{"formula": "IrPtZn2", "sg": "P4/mmm", "xc": "r²SCAN", "remark": "metallic, and in good metals electrons carry most of the heat", "ratio of bulk to shear moduli (K/G)": 2.70, "longitudinal elastic wave velocity (v_l) [km/s]": 4.54, "transverse sound velocity [km/s]": 2.26, "Debye sound velocity v_D [km/s]": 2.54, "θ_Debye [K]": 315, "κ_L,min [W/m·K]": 0.88}
{"formula": "C18H24N6O6S2", "sg": "P-1", "xc": "r2SCAN+rVV10", "ratio of bulk to shear moduli (K/G)": 4.49, "longitudinal elastic wave velocity (v_l) [km/s]": 3.88, "transverse sound velocity [km/s]": 1.61, "Debye sound velocity v_D [km/s]": 1.82, "θ_Debye [K]": 255, "κ_L,min [W/m·K]": 0.87}
{"formula": "Sc2Zn6Si3", "sg": "#189", "xc": "r²SCAN", "remark": "metallic, and in good metals electrons carry most of the heat", "ratio of bulk to shear moduli (K/G)": 1.79, "longitudinal elastic wave velocity (v_l) [km/s]": 5.65, "transverse sound velocity [km/s]": 3.20, "Debye sound velocity v_D [km/s]": 3.56, "θ_Debye [K]": 419, "κ_L,min [W/m·K]": 1.0}
{"formula": "Co4Al5Si", "sg": "#12", "xc": "r²SCAN", "remark": "metallic, and in good metals electrons carry most of the heat", "ratio of bulk to shear moduli (K/G)": 1.78, "longitudinal elastic wave velocity (v_l) [km/s]": 7.44, "transverse sound velocity [km/s]": 4.22, "Debye sound velocity v_D [km/s]": 4.69, "θ_Debye [K]": 594, "κ_L,min [W/m·K]": 1.6}
{"formula": "CuSn2As3", "sg": "Cc", "xc": "r2SCAN+rVV10", "remark": "metallic, and in good metals electrons carry most of the heat", "ratio of bulk to shear moduli (K/G)": 2.02, "longitudinal elastic wave velocity (v_l) [km/s]": 4.35, "transverse sound velocity [km/s]": 2.38, "Debye sound velocity v_D [km/s]": 2.65, "θ_Debye [K]": 269, "κ_L,min [W/m·K]": 0.59}
{"formula": "C4H8CuF2N2O2", "sg": "#14", "xc": "r2SCAN+rVV10", "ratio of bulk to shear moduli (K/G)": 1.73, "longitudinal elastic wave velocity (v_l) [km/s]": 3.85, "transverse sound velocity [km/s]": 2.20, "Debye sound velocity v_D [km/s]": 2.44, "θ_Debye [K]": 350, "κ_L,min [W/m·K]": 1.1}
{"formula": "CaGaAl", "sg": "#12", "xc": "r²SCAN", "remark": "metallic, and in good metals electrons carry most of the heat", "ratio of bulk to shear moduli (K/G)": 1.51, "longitudinal elastic wave velocity (v_l) [km/s]": 5.49, "transverse sound velocity [km/s]": 3.26, "Debye sound velocity v_D [km/s]": 3.61, "θ_Debye [K]": 385, "κ_L,min [W/m·K]": 0.86}
{"formula": "Mg3Au2Ga3", "sg": "#63", "xc": "r²SCAN", "remark": "metallic, and in good metals electrons carry most of the heat", "ratio of bulk to shear moduli (K/G)": 3.80, "longitudinal elastic wave velocity (v_l) [km/s]": 3.70, "transverse sound velocity [km/s]": 1.63, "Debye sound velocity v_D [km/s]": 1.84, "θ_Debye [K]": 207, "κ_L,min [W/m·K]": 0.55}
{"formula": "Y2MnNi3Ge4", "sg": "#115", "xc": "r²SCAN", "remark": "metallic, and in good metals electrons carry most of the heat", "ratio of bulk to shear moduli (K/G)": 2.01, "longitudinal elastic wave velocity (v_l) [km/s]": 5.26, "transverse sound velocity [km/s]": 2.88, "Debye sound velocity v_D [km/s]": 3.21, "θ_Debye [K]": 377, "κ_L,min [W/m·K]": 0.96}
{"formula": "CoPtO4", "sg": "#14", "xc": "r2SCAN+U", "remark": "metallic, and in good metals electrons carry most of the heat", "ratio of bulk to shear moduli (K/G)": 1.78, "longitudinal elastic wave velocity (v_l) [km/s]": 6.18, "transverse sound velocity [km/s]": 3.50, "Debye sound velocity v_D [km/s]": 3.90, "θ_Debye [K]": 542, "κ_L,min [W/m·K]": 1.6}
{"formula": "SrY2Sn9", "sg": "P4/mmm", "xc": "r²SCAN", "remark": "metallic, and in good metals electrons carry most of the heat", "ratio of bulk to shear moduli (K/G)": 2.60, "longitudinal elastic wave velocity (v_l) [km/s]": 3.50, "transverse sound velocity [km/s]": 1.76, "Debye sound velocity v_D [km/s]": 1.98, "θ_Debye [K]": 197, "κ_L,min [W/m·K]": 0.44}
{"formula": "YZr5N4", "sg": "#12", "xc": "r²SCAN", "remark": "metallic, and in good metals electrons carry most of the heat", "ratio of bulk to shear moduli (K/G)": 1.70, "longitudinal elastic wave velocity (v_l) [km/s]": 6.94, "transverse sound velocity [km/s]": 3.99, "Debye sound velocity v_D [km/s]": 4.43, "θ_Debye [K]": 533, "κ_L,min [W/m·K]": 1.4}
{"formula": "YSnO2N", "sg": "#185", "xc": "r²SCAN", "ratio of bulk to shear moduli (K/G)": 2.03, "longitudinal elastic wave velocity (v_l) [km/s]": 6.79, "transverse sound velocity [km/s]": 3.70, "Debye sound velocity v_D [km/s]": 4.13, "θ_Debye [K]": 513, "κ_L,min [W/m·K]": 1.4}
{"formula": "Rh2AgSn2", "sg": "#127", "xc": "r²SCAN", "remark": "metallic, and in good metals electrons carry most of the heat", "ratio of bulk to shear moduli (K/G)": 2.92, "longitudinal elastic wave velocity (v_l) [km/s]": 4.58, "transverse sound velocity [km/s]": 2.22, "Debye sound velocity v_D [km/s]": 2.49, "θ_Debye [K]": 285, "κ_L,min [W/m·K]": 0.74}
{"formula": "TlPt2Se3", "sg": "#164", "xc": "r²SCAN", "ratio of bulk to shear moduli (K/G)": 1.71, "longitudinal elastic wave velocity (v_l) [km/s]": 2.44, "transverse sound velocity [km/s]": 1.40, "Debye sound velocity v_D [km/s]": 1.56, "θ_Debye [K]": 160, "κ_L,min [W/m·K]": 0.35}
{"formula": "MgAuIn2", "sg": "#63", "xc": "r²SCAN", "remark": "metallic, and in good metals electrons carry most of the heat", "ratio of bulk to shear moduli (K/G)": 3.43, "longitudinal elastic wave velocity (v_l) [km/s]": 3.38, "transverse sound velocity [km/s]": 1.55, "Debye sound velocity v_D [km/s]": 1.75, "θ_Debye [K]": 186, "κ_L,min [W/m·K]": 0.46}
{"formula": "BaPd2Ga2Al", "sg": "Cmcm", "xc": "r²SCAN", "remark": "metallic, and in good metals electrons carry most of the heat", "ratio of bulk to shear moduli (K/G)": 2.27, "longitudinal elastic wave velocity (v_l) [km/s]": 4.41, "transverse sound velocity [km/s]": 2.33, "Debye sound velocity v_D [km/s]": 2.60, "θ_Debye [K]": 285, "κ_L,min [W/m·K]": 0.68}
{"formula": "PrAuSn", "sg": "#194", "xc": "r²SCAN", "remark": "metallic, and in good metals electrons carry most of the heat", "ratio of bulk to shear moduli (K/G)": 2.19, "longitudinal elastic wave velocity (v_l) [km/s]": 3.60, "transverse sound velocity [km/s]": 1.92, "Debye sound velocity v_D [km/s]": 2.14, "θ_Debye [K]": 215, "κ_L,min [W/m·K]": 0.47}
{"formula": "Rb4HgAs2", "sg": "R-3m", "xc": "r2SCAN+rVV10", "ratio of bulk to shear moduli (K/G)": 2.30, "longitudinal elastic wave velocity (v_l) [km/s]": 2.51, "transverse sound velocity [km/s]": 1.32, "Debye sound velocity v_D [km/s]": 1.47, "θ_Debye [K]": 126, "κ_L,min [W/m·K]": 0.24}
{"formula": "Ag3Al5", "sg": "#12", "xc": "r²SCAN", "remark": "metallic, and in good metals electrons carry most of the heat", "ratio of bulk to shear moduli (K/G)": 3.23, "longitudinal elastic wave velocity (v_l) [km/s]": 4.88, "transverse sound velocity [km/s]": 2.28, "Debye sound velocity v_D [km/s]": 2.57, "θ_Debye [K]": 301, "κ_L,min [W/m·K]": 0.81}
{"formula": "Ti8PdAg3", "sg": "#123", "xc": "r²SCAN", "remark": "metallic, and in good metals electrons carry most of the heat", "ratio of bulk to shear moduli (K/G)": 2.44, "longitudinal elastic wave velocity (v_l) [km/s]": 5.41, "transverse sound velocity [km/s]": 2.78, "Debye sound velocity v_D [km/s]": 3.12, "θ_Debye [K]": 362, "κ_L,min [W/m·K]": 0.93}
{"formula": "Cu4SnP10", "sg": "#160", "xc": "r²SCAN", "ratio of bulk to shear moduli (K/G)": 1.12, "longitudinal elastic wave velocity (v_l) [km/s]": 5.89, "transverse sound velocity [km/s]": 3.75, "Debye sound velocity v_D [km/s]": 4.13, "θ_Debye [K]": 468, "κ_L,min [W/m·K]": 1.1}
{"formula": "Ca6AsP2N", "sg": "#14", "xc": "r²SCAN", "ratio of bulk to shear moduli (K/G)": 2.02, "longitudinal elastic wave velocity (v_l) [km/s]": 5.74, "transverse sound velocity [km/s]": 3.13, "Debye sound velocity v_D [km/s]": 3.49, "θ_Debye [K]": 357, "κ_L,min [W/m·K]": 0.79}
{"formula": "CsPbBr3", "sg": "#127", "xc": "r2SCAN+rVV10", "ratio of bulk to shear moduli (K/G)": 2.77, "longitudinal elastic wave velocity (v_l) [km/s]": 2.61, "transverse sound velocity [km/s]": 1.29, "Debye sound velocity v_D [km/s]": 1.45, "θ_Debye [K]": 126, "κ_L,min [W/m·K]": 0.25}